DFT results

Crystal	Space group	Theory	Result
Ag3HF2	P-3m1	RPA@r2SCAN	heat of formation -0.60 eV atom⁻¹
Pt3TeS5	Cm	SCAN+rVV10	atomic volume 19.9 Å³/atom
Zr4ZnGa	I422	DFT-r2SCAN	unit cell dimension a 6.936 angstrom; lattice parameter c 5.021 angstrom; volumetric mass density 6.874 g/cm3; mean nearest-neighbour distance 2.781 angstrom; average distance between Zn and its 2 nearest neighbours 2.511 angstrom
Sr5CaO6	C2/m	rigid-ion Morse (force field)	atomic volume 16.4 Å³/atom